Calculated properties

Ti₂ZrGe(210) (space group P4₂/n)
functional: r2SCAN+rVV10
surface energy: 2.00 J/m^2